* hydroxylated α-cristobalite SiO2(101) (single silanols, 4.9 OH/nm²), band of the antisymmetric C-H stretch of CH3 bonded to Si (6 modes per cell) at the reacting site before the step O-SiMe3* + ZrCp(NMe2)3 → O-Zr(C5H5)(NMe2)2* + SiMe3(NMe2) (earlier: SiMe3(NMe2) binds at O-H and loses NMe2 as HNMe2), 1.6 nm² cell: rev-vdW-DF2 (remark: such values missed their lab check in r2SCAN+rVV10) harmonic freq. (intensity-weighted avg.) 3010 cm⁻¹